[DFT (PBEsol)] SnPbO2Se [P4/mmm] (remark: doubtful: it includes the strain energy of another functional's geometry): E_f = -0.81 eV/atom